First-principles data

La8Ir3 [R-3]; DFT-r2SCAN; N_5d(E<sub>F</sub>) of La in states/(eV·La atom): 1.08; N_4f(E<sub>F</sub>) of La in states/(eV·La atom): 0.10; N_5d(E<sub>F</sub>) of Ir in states/(eV·Ir atom): 0.20
AuSn<sub>5</sub> [Cmmm]; DFT-r2SCAN; CIELAB lightness L*: 93; a* value: 0.00; b* (CIELAB color): -1; CIELAB chroma C*: 1